Ba-Mg-Bi compound BaMg₂Bi₂ [I4/mmm], (101) facet, 17.6 Å film | HSE06 | E_vac − E_CBM: 3.64 eV
YAgSe2 [P-421m], (100) surface, 16.6 Å film | HSE06 | E_vac − E_CBM: 4.29 eV
niobium molybdenum selenide Nb₂Mo₃Se₁₀ [Cm], nanosheet, 1 layer | HSE06+D3(BJ) (remark: doubtful: this k-mesh is coarse for a metal) | E_vac − E_CBM: 5.31 eV
Gd2S3-type scandia, (100) facet, 8.4 Å film | r²SCAN | E_vac − E_CBM: 3.50 eV
PbLaO₂Cl [P2₁/m], (010) facet, 8.2 Å film | HSE12 | E_vac − E_CBM: 1.46 eV
K₂HOBr [P2₁/m], (010) facet, 4.2 Å film | r²SCAN | E_vac − E_CBM: 1.23 eV
ordered In₀.₅Ga₀.₅S₀.₂₅Se₀.₇₅ [Pm], nanosheet, 2 layers | LDA (remark: doubtful) | E_vac − E_CBM: 4.87 eV
Ag3AsS4 [I-42m], (100) surface, 14.1 Å film | optPBE-vdW | E_vac − E_CBM: 5.16 eV